Calculated properties

Compound & Functional & Remark & Result \\
\hline
single Nb atom adsorbed at the B step edge (triangular microfacet) of Pt(111) & transition-state theory on RPBE with PBEsol's prefactor & the same calculation in r2SCAN+rVV10 missed its lab check on barriers; the adatom is metastable, as it's lower once it enters or rearranges the surface & Γ$_{hop}$ per path on the terrace at 25 °C 2.7e+09 s⁻¹; Γ$_{hop}$ per path on the terrace at 100 °C 1.2e+10 s⁻¹; Γ$_{hop}$ per path on the terrace at 250 °C 6.2e+10 s⁻¹; Γ$_{hop}$ per path on the terrace at 400 °C 1.6e+11 s⁻¹ \\
single Au atom adsorbed at the B step edge (triangular microfacet) of Hf(0001) & transition-state theory on PBEsol & the same calculation in r2SCAN+rVV10 missed its lab check on barriers & Γ$_{hop}$ per path on the terrace at 25 °C 7.4e+08 s⁻¹; Γ$_{hop}$ per path on the terrace at 100 °C 3.3e+09 s⁻¹; Γ$_{hop}$ per path on the terrace at 250 °C 1.9e+10 s⁻¹; Γ$_{hop}$ per path on the terrace at 400 °C 4.8e+10 s⁻¹ \\
single Bi atom adsorbed at a close-packed step of Ir(100) & transition-state theory on PBEsol with r²SCAN+rVV10's prefactor & the same calculation in r2SCAN+rVV10 missed its lab check on barriers & Γ$_{hop}$ per path on the terrace at 25 °C 0.00015 s⁻¹; Γ$_{hop}$ per path on the terrace at 100 °C 0.26 s⁻¹; Γ$_{hop}$ per path on the terrace at 250 °C 1200 s⁻¹; Γ$_{hop}$ per path on the terrace at 400 °C 130000 s⁻¹ \\
single W atom adsorbed at a close-packed step of Rh(100) & transition-state theory on r²SCAN+rVV10 with PBEsol's prefactor & this method missed its lab check on barriers; the adatom is metastable, as it's lower once it enters or rearranges the surface; the program warned about an electronic state; the slab's magnetism may be an artefact & Γ$_{hop}$ per path on the terrace at 25 °C 4.8e-17 s⁻¹; Γ$_{hop}$ per path on the terrace at 100 °C 2.8e-11 s⁻¹; Γ$_{hop}$ per path on the terrace at 250 °C 0.00011 s⁻¹; Γ$_{hop}$ per path on the terrace at 400 °C 0.46 s⁻¹ \\
single Ni adatom at a close-packed step of fcc Co(100) & transition-state theory on RPBE & the same calculation in r2SCAN+rVV10 missed its lab check on barriers & Γ$_{hop}$ per path on the terrace at 25 °C 970 s⁻¹; Γ$_{hop}$ per path on the terrace at 100 °C 79000 s⁻¹; Γ$_{hop}$ per path on the terrace at 250 °C 1.2e+07 s⁻¹; Γ$_{hop}$ per path on the terrace at 400 °C 1.9e+08 s⁻¹ \\
single Ir adatom at an A step (with a square microfacet) of Ag(111) & transition-state theory on RPBE with r²SCAN+rVV10's prefactor & the same calculation in r2SCAN+rVV10 missed its lab check on barriers; the adatom is metastable, as it's lower once it enters or rearranges the surface; only a scale, as the barrier is under 3 kT & Γ$_{hop}$ per path on the terrace at 250 °C 7.3e+10 s⁻¹; Γ$_{hop}$ per path on the terrace at 400 °C 1.4e+11 s⁻¹ \\
isolated Ru adatom at the A-type step (square microfacet) of Ru(0001), with every third edge site occupied by Si & transition-state theory on PBEsol & the same calculation in r2SCAN+rVV10 missed its lab check on barriers; a lower route may have been missed; functionals disagree on its spin; the added element's arrangement is assumed & Γ$_{hop}$ per path on the terrace at 25 °C 1.7 s⁻¹; Γ$_{hop}$ per path on the terrace at 100 °C 500 s⁻¹; Γ$_{hop}$ per path on the terrace at 250 °C 330000 s⁻¹; Γ$_{hop}$ per path on the terrace at 400 °C 1.2e+07 s⁻¹ \\
a single Zn adatom at a close-packed step of Al(100) & transition-state theory on RPBE with r²SCAN+rVV10's prefactor & the same calculation in r2SCAN+rVV10 missed its lab check on barriers & Γ$_{hop}$ per path on the terrace at 25 °C 84000 s⁻¹; Γ$_{hop}$ per path on the terrace at 100 °C 3.1e+06 s⁻¹; Γ$_{hop}$ per path on the terrace at 250 °C 2e+08 s⁻¹; Γ$_{hop}$ per path on the terrace at 400 °C 2e+09 s⁻¹ \\
a single Co adatom at a close-packed step of Au(100) & transition-state theory on RPBE with r²SCAN+rVV10's prefactor & the same calculation in r2SCAN+rVV10 missed its lab check on barriers & Γ$_{hop}$ per path on the terrace at 25 °C 0.034 s⁻¹; Γ$_{hop}$ per path on the terrace at 100 °C 24 s⁻¹; Γ$_{hop}$ per path on the terrace at 250 °C 41000 s⁻¹; Γ$_{hop}$ per path on the terrace at 400 °C 2.5e+06 s⁻¹ \\
single Nb atom adsorbed at the B step edge (triangular microfacet) of Pd(111) & transition-state theory on PBEsol & the same calculation in r2SCAN+rVV10 missed its lab check on barriers; the adatom is metastable, as it's lower once it enters or rearranges the surface; the program warned about an electronic state; only a scale, as the barrier is under 3 kT & Γ$_{hop}$ per path on the terrace at 25 °C 3.3e+11 s⁻¹; Γ$_{hop}$ per path on the terrace at 100 °C 5.5e+11 s⁻¹; Γ$_{hop}$ per path on the terrace at 250 °C 9.7e+11 s⁻¹; Γ$_{hop}$ per path on the terrace at 400 °C 1.3e+12 s⁻¹ \\
single Mg adatom at an A step (with a square microfacet) of Re(0001) & transition-state theory on r²SCAN+rVV10 & this method missed its lab check on barriers & Γ$_{hop}$ per path on the terrace at 25 °C 1.1e+11 s⁻¹ \\
single Ta atom adsorbed at the B step edge (triangular microfacet) of Zn(0001) & transition-state theory on r²SCAN+rVV10 & this method missed its lab check on barriers; the prefactor is assumed, and may be tenfold off & Γ$_{hop}$ per path on the terrace at 25 °C 1.8e-06 s⁻¹; Γ$_{hop}$ per path on the terrace at 100 °C 0.012 s⁻¹; Γ$_{hop}$ per path on the terrace at 250 °C 300 s⁻¹; Γ$_{hop}$ per path on the terrace at 400 °C 87000 s⁻¹ \\
single Sb atom adsorbed at a close-packed step of W(110) & transition-state theory on r²SCAN+rVV10 & this method missed its lab check on barriers; the slab's magnetism may be an artefact & Γ$_{hop}$ per path on the terrace at 25 °C 1.9 s⁻¹; Γ$_{hop}$ per path on the terrace at 100 °C 500 s⁻¹; Γ$_{hop}$ per path on the terrace at 250 °C 280000 s⁻¹; Γ$_{hop}$ per path on the terrace at 400 °C 9.6e+06 s⁻¹ \\
single Ag atom adsorbed at the B step edge (triangular microfacet) of Mg(0001) & transition-state theory on RPBE with r²SCAN+rVV10's prefactor & the same calculation in r2SCAN+rVV10 missed its lab check on barriers; the adatom is metastable, as it's lower once it enters or rearranges the surface; only a scale, as the barrier is under 3 kT & Γ$_{hop}$ per path on the terrace at 25 °C 2.6e+11 s⁻¹; Γ$_{hop}$ per path on the terrace at 100 °C 3.6e+11 s⁻¹; Γ$_{hop}$ per path on the terrace at 250 °C 5.2e+11 s⁻¹; Γ$_{hop}$ per path on the terrace at 400 °C 6.4e+11 s⁻¹ \\